Simulation summary

compound	space group	functional	remark	result
rhombohedral bismuth antimonide	#160	r2SCAN+rVV10	without scattering by electrons	κL along a at 300 K (BTE, r2SCAN) 5.40 W m-1 K-1; BTE-calculated b-direction phonon thermal conductivity κph at 300 K in r2SCAN 5.40 W m-1 K-1; c-axis lattice thermal conductivity at 300 K from the Boltzmann transport equation with r2SCAN 3.12 W m-1 K-1; average lattice thermal conductivity κL at 300 K without isotope scattering (Boltzmann transport equation, r2SCAN) 4.66 W m-1 K-1; r2SCAN Boltzmann-transport lattice thermal conductivity κl along the best-conducting direction at 300 K 5.40 W m-1 K-1
monoclinic W2Gd2O9	#14	HSE06, on the structure from r2SCAN+U	-	electronic dielectric constant 4.46
BaPd2S4	P21/m	TASK	-	calculated difference between the minimum direct gap and the fundamental gap with the TASK functional 0.13 eV
orthorhombic ZnHg2S3	#36	r2SCAN	-	κL along a at 300 K (BTE, r2SCAN) 0.63 W m-1 K-1; BTE-calculated b-direction phonon thermal conductivity κph at 300 K in r2SCAN 0.66 W m-1 K-1; c-axis lattice thermal conductivity at 300 K from the Boltzmann transport equation with r2SCAN 1.02 W m-1 K-1; phonon mean free path at 50% cumulative lattice thermal conductivity at 300 K (BTE, r2SCAN) 31.4 nm; average lattice thermal conductivity κL at 300 K without isotope scattering (Boltzmann transport equation, r2SCAN) 0.78 W m-1 K-1; 4ph scattering rate Γ_4ph normalised by the total rate for heat-carrying modes at 300 K (BTE with r2SCAN force constants) 34.3 %